Calculated properties

1. (Zn + W)-doped rutile TiO₂ (16-f.u. cell, Ti sites substituted with 1 Zn and 1 W), lowest arrangement found, stress-free, space group Fmm2, the ideal rutile cell's axes a ≤ b: DFT (LDA) (remark: the same calculation in r2SCAN+rVV10 missed its lab check; undoped rutile TiO2 comes out much too soft) soft-mode frequency (E ∥ a) 60 1/cm, ω_soft (E ∥ b) 60 1/cm, soft-mode frequency along the c axis 69 1/cm, fraction of the a-axis ionic permittivity due to the soft mode 0.17, fractional soft-mode contribution to ε_ion along b 0.17, soft-mode fraction of the ionic dielectric tensor component ε_ion,cc 0.34